DD-PBE0 on HSE06 geometries run on HfZrO4 (space group Pc), W on Hf's site, polar orthorhombic phase, Hf and Zr in alternate (001) planes, charge +1, spin 1/2, about C1 symmetry, nucleus: Zr with 7 O at 2.02 to 2.27 Å, 3.42 Å from the atom with the most spin (remark: hardly checked against measurements for such a metal; the isotropic part is numerically unsure by about 3 MHz; the isotropic part lacks core polarization) finished: isotropic ⁹¹Zr hyperfine coupling a = -7.05 MHz
HSE06 hybrid DFT run on monoclinic zirconia (space group P21/c, No. 14), (C_O–Si_Zr) defect complex, charge -1, spin 1/2, on the O site with 4 Zr at a mean 2.21 Å, about C1 symmetry, nucleus: Zr with 6 O at 2.07 to 2.31 Å and 1 C at 2.57 Å, 2.57 Å from the atom with the most spin (remark: this charge is never the stable one; the isotropic part is numerically unsure by about 3 MHz; the isotropic part lacks core polarization) finished: isotropic ⁹¹Zr hyperfine coupling a = -12.3 MHz